Simulation summary

r²SCAN+rVV10 predicts that the (31-2) facet of N5 Sc1 Y4 in C2/m has an E_vac − E_VBM of 3.39 eV.
r²SCAN gives the (010) facet of Ac1 O4 V1 in Cmce an E_vac − E_VBM of 7.27 eV.
r²SCAN predicts that the (100) facet of Be1 Br6 Pt1 in C2221 has an E_vac − E_VBM of 6.89 eV.
r²SCAN+rVV10 predicts that the (102) facet of Al1 Be2 Cu1 Te4 in I-42m has an E_vac − E_VBM of 5.15 eV.